DFT results

r2SCAN+rVV10 predicts that CdPdO3 (R-3) has a ρ of 7.35 g/cm^3, a formation energy ΔE_cp relative to the most competing phases of 46 meV per atom and an energy of cohesion of 3.72 eV/atom.
rev-vdW-DF2 gives hexagonal GeSb2Te4 (R-3m) a ρ of 6.31 g/cm^3 and a formation energy ΔE_cp relative to the most competing phases of 2 meV per atom. Measurements on it find a density of 6.467 g/cm³ (stable, layered, calculated from lattice parameters).
r2SCAN+U predicts that Cs2GeNiO4 (Pca2_1) has a ρ of 5.32 g/cm^3 and a formation energy ΔE_cp relative to the most competing phases of 87 meV per atom.
r2SCAN gives Ag2CdSnTe4 (silver cadmium tin telluride) (I-4) a ρ of 5.85 g/cm^3, a formation energy ΔE_cp relative to the most competing phases of -9 meV per atom and an energy of cohesion of 2.66 eV/atom.
r2SCAN gives yttrium difluoride (YF2) (I4/mmm) a ρ of 5.05 g/cm^3, a formation energy ΔE_cp relative to the most competing phases of 359 meV per atom, an energy of cohesion of 5.59 eV/atom and a density of states at the Fermi level of 0.26 per eV per atom.
r2SCAN predicts that Gd2CdO4 (gadolinium cadmium oxide) (Fd-3m) has a ρ of 7.24 g/cm^3, a formation energy ΔE_cp relative to the most competing phases of 111 meV per atom and an energy of cohesion of 5.83 eV/atom.
r2SCAN predicts that BrF2GeH4SiY (P2/m) has a ρ of 2.85 g/cm^3, a formation energy ΔE_cp relative to the most competing phases of 69 meV per atom and an energy of cohesion of 3.93 eV/atom.
r2SCAN+rVV10 predicts that OsBeSi (osmium beryllium silicide) (I4mm) has a ρ of 11.20 g/cm^3, a formation energy ΔE_cp relative to the most competing phases of 6 meV per atom and an energy of cohesion of 6.27 eV/atom.
r2SCAN+rVV10 predicts that PtTe5 (platinum telluride) (C2/m) has a ρ of 8.01 g/cm^3, a formation energy ΔE_cp relative to the most competing phases of 66 meV per atom, an energy of cohesion of 3.25 eV/atom and a density of states at the Fermi level of 0.31 per eV per atom.
r2SCAN gives TlCuHfS3 (thallium copper hafnium sulfide) (P2_1/m) a ρ of 6.70 g/cm^3, a formation energy ΔE_cp relative to the most competing phases of 10 meV per atom and an energy of cohesion of 4.70 eV/atom.
r2SCAN+rVV10 gives Gd2CoIrB4 (P21/m) a ρ of 10.39 g/cm^3, a formation energy ΔE_cp relative to the most competing phases of 48 meV per atom and an energy of cohesion of 6.40 eV/atom.
r2SCAN+D4 predicts that C8H8BNF2 (P21) has a ρ of 1.48 g/cm^3 and a formation energy ΔE_cp relative to the most competing phases of 435 meV per atom.
r2SCAN+rVV10 predicts that MgZnAs2 (magnesium zinc arsenide) (Pca2_1) has a ρ of 4.87 g/cm^3 and an energy of cohesion of 2.78 eV/atom.
r2SCAN predicts that the Eu-Ag-Zn-In compound Eu2Ag7Zn2In8 (C2/m) has a ρ of 8.64 g/cm^3, a formation energy ΔE_cp relative to the most competing phases of 39 meV per atom, an energy of cohesion of 2.68 eV/atom and a density of states at the Fermi level of 0.36 per eV per atom.
r2SCAN+rVV10 predicts that KSnSb (P63mc) has a ρ of 4.31 g/cm^3, a formation energy ΔE_cp relative to the most competing phases of -38 meV per atom and an energy of cohesion of 2.82 eV/atom.
r2SCAN+rVV10 predicts that Ti2PTe2 (R-3m) has a ρ of 5.73 g/cm^3, a formation energy ΔE_cp relative to the most competing phases of -12 meV per atom, an energy of cohesion of 4.72 eV/atom and a density of states at the Fermi level of 0.40 per eV per atom.
r2SCAN+U predicts that CsO24Ti4TlV6 (P2_1) has a ρ of 3.63 g/cm^3 and a formation energy ΔE_cp relative to the most competing phases of -8 meV per atom.
r2SCAN predicts that 1T-chromium ditelluride (P-3m1) has a ρ of 6.34 g/cm^3, a formation energy ΔE_cp relative to the most competing phases of 23 meV per atom, an energy of cohesion of 3.03 eV/atom and a density of states at the Fermi level of 0.44 per eV per atom.
r2SCAN gives HgCdZn2S4 (mercury cadmium zinc sulfide) (I-42m) a ρ of 5.29 g/cm^3, a formation energy ΔE_cp relative to the most competing phases of 27 meV per atom and an energy of cohesion of 2.76 eV/atom.
r2SCAN predicts that Hf4BeB7 (hafnium beryllium boride) (P-6m2) has a ρ of 10.86 g/cm^3, a formation energy ΔE_cp relative to the most competing phases of 3 meV per atom, an energy of cohesion of 7.03 eV/atom and a density of states at the Fermi level of 0.14 per eV per atom.
r2SCAN+rVV10 gives PtSeTe (R3m) a ρ of 8.97 g/cm^3, a formation energy ΔE_cp relative to the most competing phases of 41 meV per atom, an energy of cohesion of 4.17 eV/atom and a density of states at the Fermi level of 0.17 per eV per atom.
r2SCAN+U gives MgNiP2O7 (Cc) a ρ of 3.60 g/cm^3 and a formation energy ΔE_cp relative to the most competing phases of 20 meV per atom.
r2SCAN+U predicts that Zn3Ni13O16 (zinc nickel oxide) (Pm-3n) has a ρ of 6.81 g/cm^3 and a formation energy ΔE_cp relative to the most competing phases of 22 meV per atom.
r2SCAN+rVV10 gives PrRbSe4Si (P2_1) a ρ of 4.57 g/cm^3 and a formation energy ΔE_cp relative to the most competing phases of -44 meV per atom.